Formula & Symmetry & System & Functional & Remark & E$_f$ [eV] \\
\hline
Al$_7$As$_5$Sb$_2$ & I$\bar{4}$m2 & neutral $\mathrm{O_{i}}$, pure-element reservoirs, 28-atom supercell & HSE & doubtful: it includes the strain energy of another functional's geometry & -1.9 \\
Ti$_2$ZrHf$_3$N$_6$ & P1 & neutral $\mathrm{V_{Ti}}$ (site 1 of 2), pure-element reservoirs, 36-atom supercell & HSE & doubtful: it includes the strain energy of another functional's geometry & 2.2 \\